First-principles data

At the HSEsol level, a (10-10) surface slab of CaMgAu2 (about 9 Å thick (on the ordered crystal's own axes), with Zn for the outermost Au) shows a DOS within ~0.2 eV of E_F of 0.490 states/eV per atom. According to HSE12s, the (110) surface of Sc2O in I41/amd (10.8 Å film) has a DOS within ~0.2 eV of E_F of 0.474 states/eV per atom. According to r²SCAN, the (11-20) surface of Zr6Ti12O in R-3m (9.0 Å film) has a DOS within ~0.2 eV of E_F of 1.045 states/eV per atom. At the r²SCAN level, a (10-10) surface slab of MgY3N (about 8 Å thick ({211} on the underlying cubic axes), with La for the outermost Y) shows a DOS within ~0.2 eV of E_F of 0.822 states/eV per atom. At the TASK level, the (100) UIr2Si2 surface in No. 129 (4.1 Å film) (remark: not the ground state) shows a DOS within ~0.2 eV of E_F of 0.483 states/eV per atom, a spin polarisation of the electronic states near the Fermi level of 41.30 % and a largest single-site spin moment (m_max) of 2.293 μB. According to HSE, the (001) MoCoGe surface in No. 62 (13.9 Å film) has a DOS within ~0.2 eV of E_F of 0.509 states/eV per atom. According to r²SCAN, a (100) surface slab of Mn2Ga5 (about 9 Å thick, with Al for the outermost Ga) has a DOS within ~0.2 eV of E_F of 0.424 states/eV per atom, a spin polarisation of the electronic states near the Fermi level of -24.44 % and a largest single-site spin moment (m_max) of 3.592 μB. At the r2SCAN+D3(BJ)-ATM level, the (11-20) V4AuC2S surface in No. 187 (6.0 Å film) shows a DOS within ~0.2 eV of E_F of 0.770 states/eV per atom. At the vdW-DF level, the (11-20) Pt3Cu4 surface in No. 160 (6.7 Å film) shows a DOS within ~0.2 eV of E_F of 0.749 states/eV per atom. According to r²SCAN, the (110) TaCoCuAl surface in No. 99 (9.9 Å film) has a DOS within ~0.2 eV of E_F of 0.608 states/eV per atom. At the HSE level, the (101) surface of NbRu5Si4 in P4/mmm (8.6 Å film) (remark: doubtful) shows a DOS within ~0.2 eV of E_F of 0.314 states/eV per atom. According to r2SCAN+SOC, Ca2W2N5 in No. 12 has a DOS within ~0.2 eV of E_F of 0.173 states/eV per atom.